Simulation summary

At the r²SCAN with spin–orbit coupling level, electrons in CH4N3Rb in Pnma shows a Seebeck coefficient α for a doping density of 1e+18/cm³ at 300 K of -682 μV/K, a Seebeck coefficient α for a doping density of 1e+19/cm³ at 300 K of -483 μV/K, a Seebeck coefficient α for a doping density of 1e+20/cm³ at 300 K of -287 μV/K and a Seebeck coefficient α for a doping density of 1e+21/cm³ at 300 K of -103 μV/K.

At the r2SCAN level, MnP-type PdGe in Pnma shows a 1D u_rms(Pd) at 0 K of 0.038 Å and a 1D u_rms(Ge) at 0 K of 0.040 Å.